crystal  symmetry  system  theory  remark  substitution energy [eV]
Cr2CuTe4  I41/amd  Fe-on-Cu substitution (Fe_Cu), 1 in 4  LDA  doubtful: it includes the strain energy of another functional's geometry  1.19
Zn7Cu2La3  C2/m  Ni-on-Cu substitution (Ni_Cu), 1 in 6  r²SCAN  doubtful: it includes the strain energy of another functional's geometry  -0.08
tetragonal TiSrO3  I4/mcm  As-on-Ti substitution (As_Ti), 1 in 8  AM05  doubtful: it includes the strain energy of another functional's geometry  7.51
HfMoCN  P31m  Bi substituting for Mo (3-fold site), 1 in 9  BEEF-vdW  doubtful: it includes the strain energy of another functional's geometry  2.36
Al3InP3As  Pmm2  Ge-on-P substitution (Ge_P) (site 3 of 3), 1 in 12  WC  doubtful: it includes the strain energy of another functional's geometry  2.21
Ru2TaTi  Cmmm  vanadium-on-Ti substitution (site 2 of 2), 1 in 6  PET-MAD-S 1.6 (machine-learned potential)  -  1.30
B11 AuTi  -  Ag-on-Au substitution (Ag_Au), 1 in 16  MS0  doubtful: it includes the strain energy of another functional's geometry  0.84
CaGa4  I4/mmm  Sr substituting for Ca, 1 in 9  r²SCAN  -  -0.26
Sc2C3N6  R-3c  B-on-C substitution (B_C), 1 in 12  PBEsol  -  0.98
WTa  P-1  Zr-on-Ta substitution (Zr_Ta) (site 3 of 4), 1 in 16  HSE06  -  0.94
AgNi2Ti2  P4/mbm  Zr-on-Ti substitution (Zr_Ti), 1 in 12  GAM  -  -0.05
tetragonal AlPt3  P4/mbm  Ga-on-Al substitution (Ga_Al), 1 in 8  MACE-MPA-0 (machine-learned potential)  -  1.00
CrGaSe3  Cc  Pb substituting for Cr, 1 in 6  PET-OMat-S (machine-learned potential)  doubtful: it includes the strain energy of another functional's geometry  0.92
A15 Nb3Al  Pm-3n  Pb substituting for Nb, 1 in 24  AM05  doubtful: it includes the strain energy of another functional's geometry  0.68
Al2TaTi3N2  P3m1  S-on-N substitution (S_N) (next to 3 Ta and 3 Ti), 1 in 8  PBEsol  -  3.03
In5CuNi6  P-6m2  Co-on-Ni substitution (Co_Ni), 1 in 18  PET-OMat-S (machine-learned potential)  -  0.53
Al4Cu2Ti  R3m  Sc-on-Ti substitution (Sc_Ti), 1 in 4  PBEsol  -  0.45
AgP2BiS6  P-1  Cl substituting for S (site 2 of 6), 1 in 24  TM  doubtful: it includes the strain energy of another functional's geometry  0.71
Zr8Ni3Au  C222  Cu substituting for Ni (site 1 of 3), 1 in 9  MACE-MPA-0 (machine-learned potential)  -  0.68
L12 Pd3Ti  -  Zn-on-Pd substitution (Zn_Pd), 1 in 24  PET-OMat-S (machine-learned potential)  -  0.65
AgAlTe2  I-42d  Na substituting for Ag, 1 in 8  PBEsol  -  -1.03
V2Hf3Se9Te  P3m1  Bi-on-vanadium substitution (Bi_V) (next to 6 Se), 1 in 6  r²SCAN  doubtful: it includes the strain energy of another functional's geometry  1.53
VCsCl6  F-43m  Ge-on-vanadium substitution (Ge_V), 1 in 4  SCAN  doubtful: it includes the strain energy of another functional's geometry  3.17
rh-In2O3  -  Sr-on-In substitution (Sr_In), 1 in 16  r²SCAN  -  0.15
Ga4BaO7  Pmn21  Al-on-Ga substitution (Al_Ga) (site 1 of 2), 1 in 16  r2SCAN+rVV10  -  -3.01
Pb4SeTe3  Pm  Sn substituting for Pb (site 3 of 4), 1 in 16  r²SCAN  -  0.53
Ga4PdPt3Y2  C222  Ge-on-Ga substitution (Ge_Ga) (site 2 of 3), 1 in 12  rMS-RPBEl  doubtful: it includes the strain energy of another functional's geometry  0.11
2H-NiBaO3  P63/mmc  Mo-on-Ni substitution (Mo_Ni), 1 in 6  r2SCAN+rVV10  -  -3.80
Al5MoTi2  P4/mmm  Hf-on-Ti substitution (Hf_Ti) (site 2 of 2), 1 in 8  MACE-MPA-0 (machine-learned potential)  -  0.28
CuYOSe  P4/nmm  Ni-on-Cu substitution (Ni_Cu), 1 in 8  LDA  doubtful: it includes the strain energy of another functional's geometry  0.70
Hf5Te4  I4/m  Mn-on-Hf substitution (Mn_Hf) (13-fold site), 1 in 15  PBEsol  -  1.70
NiWO4  P2/c  Au substituting for Ni, 1 in 4  r2SCAN+rVV10  not the ground state  4.36